Calculated properties

Q: What does PBEsol ΔSCF on r²SCAN+rVV10 geometries give for a surface Rh atom (bonded to H and 9 Rh, and to C of the adsorbate; 0.1 Å above the adsorbate-free surface's top heavy atom) beside the adsorbed product of the step NMe2* → MeN=CH2* + H* (earlier: NMe2 is adsorbed alone) on clean Rh(111) surface (adsorption density 1.01 nm⁻²) (remark: its lab check passed, but had no case like this; the product may have lower forms)?
A: The Rh 3d5/2 BE (vs. EF, one-point calibration to experiment) is 307.15 eV and the Rh 3d5/2 relative binding energy (substrate line set to zero) is -0.07 eV.